{"compound": "ordered MgSn0.5Ge0.5O3", "space_group": "R3", "method": "HSE06 hybrid DFT", "remark": "doubtful: it includes the strain energy of another functional's geometry", "alloy formation enthalpy from the R-3 parent compounds MgGeO3 and MgSnO3 [meV atom⁻¹]": 12.53}